Simulation summary

Formula, Space group, Case, Method, Remark, Result
Ca₂TaPt₃Ge₄, No. 115, "neutral V_Pt center (8-fold site), 30-atom cell", HSEsol, -, DOS within ~0.4 eV of EF 0.339 states/eV per atom
ZnCdTaN₃, No. 12, -, TASK, doubtful, electron band mass 0.91 mₑ
CaCuW2O8, P-1, "neutral H interstitial, 36-atom cell, from the pure elements", r2SCAN+D3(BJ)-ATM, doubtful: it includes the strain energy of another functional's geometry, formation enthalpy -0.55 eV
MgZn4S4Te, R3m, "Sb substituting for S (site 3 of 4), 1 in 16", HSE06, "doubtful: the run may have ended in a false, metastable or unconverged electronic or spin state", calculated largest energy gap near the Fermi level 1.375 eV; cell spin magnetic moment 0.000 μB; highest spin moment of any atom 0.135 μB
Ag3Cu7, Pmmm, -, PET-OMAD-S (machine-learned potential), -, lowest zone-center optical phonon frequency (negative if imaginary) 55.81 cm^-1
V₄ZnAlC₂, No. 38, -, PBEsol, -, DOS within ~0.4 eV of EF 0.572 states/eV per atom
Sr₂IrGa₂, No. 12, -, PBEsol, -, minimum distance between any two atoms 2.505 angstrom
Nb₅V, No. 12, -, PET-MAD-S 1.6 (machine-learned potential), -, ΔEf 0.02 eV atom⁻¹